Calculated properties

GaB₂N₂P (I-4m2), at 3 GPa | r2SCAN meta-GGA | change in volume -1.345 %